First-principles data

r²SCAN run on Mo (space group Im-3m), F-N complex (off-center substitutional F at the Mo site, interstitial N), 108-atom host supercell finished: d(F–N) in the lowest-energy structure found = 2.51 Å